compound & symmetry & case & theory & mean distance to the nearest neighbour [Å] & shortest distance from Sc to its first shell of neighbours [Å] & longest distance from Sc to its first shell of neighbours [Å] \\
\hline
NbScTi6 & P-6m2, hexagonal & shear strain of +3% between the [1-100] and [0001] directions & PBEsol & 2.842 & 2.885 & 2.960 \\